DFT results

Calculations on Pd replacing Ru in tetragonal intermetallic Ti2TaRu4Al (P4/mmm, No. 123) (1 out of 16) with PBEsol yield a substitution energy of 0.72 eV.